Q: What does r2SCAN give for BaAu2Zn6 (P4/mmm)?
A: The R at λ = 450 nm is 81 %, the R at λ = 550 nm is 73 %, the R at λ = 633 nm is 74 % and the R at λ = 650 nm is 75 %.

Task: estimate the r2SCAN result for C2 In1 Nb4 Si1 (P-6m2, hexagonal).
Answer: R at λ = 450 nm 47 %, R at λ = 550 nm 50 %, R at λ = 633 nm 51 % and R at λ = 650 nm 50 %

Q: What does r2SCAN give for Al2 C1 O1 Ti4 (P-3m1, trigonal)?
A: The unscreened plasma energy of the conduction electrons is 2.81 eV, the unscreened plasma energy (minimum over polarisation directions) is 1.42 eV, the lowest plasmon energy is 16.11 eV, the opaque-surface solar absorptance α$_{sol}$ is 46 %, the visible light transmission (VLT) through a 10 nm film is 25 % and the width of the hyperbolic region is 0.00 eV.

Task: estimate the r2SCAN with spin–orbit coupling result for Fe1 Ir9 Sc2 (P4/mmm, tetragonal).
Answer: magnetocrystalline anisotropy coefficient 1.74 MJ/m³ and E$_{MAE}$ 1.9 meV per magnetic atom

Q: What does r2SCAN give for ScZrAu2 (P4/mmm)?
A: The Sc-3d N(E$_F$) per eV per Sc atom is 0.65, the Zr-4d N(E$_F$) per eV per Zr atom is 1.07 and the Au-5d N(E$_F$) per eV per Au atom is 0.10.

Q: What does r2SCAN give for Al1 Ca2 Sc1 Se5 (Cmc2$_1$, orthorhombic)?
A: The EFG tensor eigenvalue V$_{zz}$ for Sc is 0.53 ×10²¹ V/m², the Sc-site field-gradient asymmetry parameter is 0.70, the magnitude of e²qQ/h at the Sc site is 2.80 MHz, the highest nuclear quadrupole resonance frequency of scandium is 0.568 MHz, the EFG tensor eigenvalue V$_{zz}$ for Al is -1.47 ×10²¹ V/m² and the Al-site field-gradient asymmetry parameter is 0.66.

Q: What does r2SCAN give for Pd14AuSn (Amm2)?
A: The average Bader volume per Pd atom is 15.3 Å³, the average Bader volume per Au atom is 17.3 Å³ and the average Bader volume per Sn atom is 14.7 Å³.

Task: estimate the r2SCAN result for Fe1 Mg2 Rh4 Ti1 (P4/mmm, tetragonal).
Answer: average Bader volume per Mg atom 4.9 Å³, average Bader volume per Ti atom 9.4 Å³, average Bader volume per Fe atom 11.3 Å³ and average Bader volume per Rh atom 20.7 Å³